When the F_O–Sc_Hf pair in polar orthorhombic HfO2 in Pca21, #29 (charge +1, spin 1/2, on the O site with 3 Hf at a mean 2.10 Å, about C1 symmetry, nucleus: Hf with 7 O at 2.09 to 2.21 Å, 2.14 Å from the atom with the most spin) is calculated with HSE (remark: a lower, rearranged state exists; the electron may be partly the host's own; the isotropic part lacks core polarization), the Hf-177 isotropic HFCC is -20.5 MHz and the ¹⁷⁷Hf dipolar HFC A_dip (A∥ = A_iso + 2A_dip) is -0.79 MHz.